Calculated properties

Al substituting for Ru at the coincidence interface of RuAl(110) with O-terminated α-quartz SiO2(0001) (one antisite atom per 1.26 nm², matched at 10:6 surface cells, rotated by 0°, SiO2 strained by 1.1% and -1%) was studied in RPBE (remark: the same calculation in r2SCAN missed its lab check; an idealized interface, with no sites tried inside the SiO2; the partner has distorted; the host has moments that may be an artifact; the interface was relaxed in a higher electronic state; the conductor would break within itself first; the fracture surfaces are metastable; the bare oxygen-rich face may have a lower form), where its Rice–Wang ΔW_sep per antisite atom, antisite on the RuAl fracture surface (negative = embrittling) equals 0.40 eV.